CaTa4O11 (P6322)
functional: HSE
lattice constant a: 6.204 Å
lattice constant c: 12.262 Å
expt.: a = 6.217, c = 12.271 Å (X-ray diffraction)